{"compound": "clean Ru(0001)", "system": "reaction Hf(NMe2)4 → C8H23HfN4* + H* (by C-H scission; Hf(NMe2)4 = tetrakis(dimethylamido)hafnium) at a full inhibitor layer of HCOOH (bound by HCOOH → CHO2* + ½ H2; 7.6 per nm²), less one molecule per cell,, supercell area of 1.57 nm²", "method": "rev-vdW-DF2//r2SCAN+rVV10", "remark": "not checked against measurements; the inhibitors move aside, over an unknown barrier", "ETS − E(separated reactants) [eV]": -0.20, "barrier height measured from the adsorbed state [eV]": 0.58, "inhibitor-induced shift in transition-state energy (inhibited minus uninhibited surface, each at its best site) [eV]": 2.64, "final-state energy with products adsorbed, relative to reactants at infinite separation [eV]": -0.80}
{"compound": "Al2O3 glass", "system": "reaction Al-O + H2S → Al-SH + H-O of one molecule with one Al-O bond, averaged over 2 representative bonds", "method": "r2SCAN on r2SCAN+rVV10 geometries", "remark": "barely checked against measurements; a learned potential made the glass; probably about 0.2 eV too low, to judge by coupled cluster on molecules; the search is unsure in glasses with a metal; many such bonds gave no path; the molecule may have easier ways to react; at some sites the attacked bond doesn't fully break; at some sites it includes a lasting rearrangement of the glass", "TS energy (relative to the isolated molecule and bare glass) [eV]": 4.74}
{"compound": "methylated amorphous SiO2 with 2.8 Si-CH3/nm² and 1.4 OH/nm² (model of SiOCH)", "system": "reaction O-H* + MoO2Cl2 → O-MoO2Cl* + HCl at a full inhibitor layer of bis(dimethylamino)dimethylsilane (bound by SiMe2(NMe2)2 + H* → SiC4H12N* + C2H7N; 0.7 per nm²), supercell area of 1.45 nm²", "method": "rev-vdW-DF2//r2SCAN+rVV10", "remark": "not checked against measurements; one patch of a glass that a learned potential made; the slab may have a lower form", "ETS − E(separated reactants) [eV]": 0.72, "barrier height measured from the adsorbed state [eV]": 1.15, "final-state energy with products adsorbed, relative to reactants at infinite separation [eV]": 0.14, "E(separated products) − E(separated reactants) [eV]": 0.41}
{"compound": "clean W(110)", "system": "reaction [C4H10O3P]H* + Hf(MeCp)2Me(OMe) → [C4H10O3P]Hf(MeCp)2(OMe)* + CH4 (Hf(MeCp)2Me(OMe) = methoxo(methyl)bis(methylcyclopentadienyl)hafnium) at a full inhibitor layer of butylphosphonic acid (bound by BuPO3H2 → PC4H10O3* + ½ H2; 5.4 per nm²), supercell area of 1.48 nm²", "method": "r2SCAN+rVV10", "remark": "not checked against measurements; from a constrained structure, not a true saddle", "ETS − E(separated reactants) [eV]": 4.58, "barrier height measured from the adsorbed state [eV]": 5.21}
{"compound": "a-Si3N4 with 4.3 NH2/nm² and 4.3 NH/nm²", "system": "reaction N-H* + HfCl4 → N-HfCl3* + HCl at a full inhibitor layer of butyltrihydroxysilane (bound by Si(nBu)(OH)3 + NH2* → SiC4H11O3* + NH3; 3.4 per nm²), less one molecule per cell,, supercell area of 1.16 nm²", "method": "rev-vdW-DF2//r2SCAN+rVV10", "remark": "not checked against measurements; an unconfirmed saddle; its edge-sharing tetrahedra may be unusually reactive; one patch of a glass that a learned potential made; the reference layer relaxed to a lower form; the slab has a lower form", "ETS − E(separated reactants) [eV]": 0.23, "barrier height measured from the adsorbed state [eV]": 1.71, "inhibitor-induced shift in transition-state energy (inhibited minus uninhibited surface, each at its best site) [eV]": 1.30}
{"compound": "amorphous HfO2 with 6.7 OH/nm²", "system": "reaction Hf(NMe2)4 → HfC8H24N4(H)* (in which the surface's O-H bond parts, with what it took from the surface in brackets; Hf(NMe2)4 = tetrakis(dimethylamido)hafnium) at a full inhibitor layer of benzenethiol (bound by PhSH + OH* → C6H5S* + H2O; 4.2 per nm²), less one molecule per cell,, supercell area of 1.19 nm²", "method": "HSE06-D3(BJ)//r2SCAN+rVV10", "remark": "not checked against measurements; an unconfirmed saddle; one patch of a glass that a learned potential made", "ETS − E(separated reactants) [eV]": -0.78, "barrier height measured from the adsorbed state [eV]": 0.19, "inhibitor-induced shift in transition-state energy (inhibited minus uninhibited surface, each at its best site) [eV]": 1.70}